[r²SCAN+SOC] MoWNbSe6 (Cm, monoclinic): density of states within about 0.4 eV of the Fermi energy = 0.346 states/eV per atom
[r²SCAN+rVV10] marcasite-type osmium ditelluride(010) slab, film 6.4 angstroms in thickness: CBM depth below vacuum = 4.82 eV
[PET-MAD-S 1.6 (machine-learned potential)] Ta2W3C5 (P-6m2): GH = 199.7 GPa, Hill Young's modulus EH = 487.5 GPa, stiffness matrix element C11 = 571.5 GPa, stiffness matrix element C12 = 144.3 GPa, stiffness matrix element C13 = 146.4 GPa, stiffness matrix element C33 = 599.0 GPa
[DFT-PBEsol] zirconium ditelluride (C2/m, monoclinic): mean nearest-neighbour (NN) distance of tellurium for a coordination number of 6 = 3.093 Å
[DFT-r2SCAN] AuPt9V2 (P4/mmm, tetragonal), Co at the Pt position (Co_Pt) (site 4 of 4), 1 in every 18 substituted (remark: doubtful): substitutional energy = 0.16 eV
[r²SCAN+D3(BJ)-ATM] SrBaGe3 (Cmcm, orthorhombic): density of states within about 0.2 eV of the Fermi energy = 0.500 states/eV per atom
[DFT-HSE06] ZrCu2SSeTe(001) slab (C2/m, monoclinic), film 21.1 angstroms in thickness: computed energy gap = 0.94 eV
[r²SCAN+SOC] AgZrHf2N (P2/m, monoclinic), P at the N position (PN), 1 in every 6 substituted: density of states within about 0.4 eV of the Fermi energy = 0.556 states/eV per atom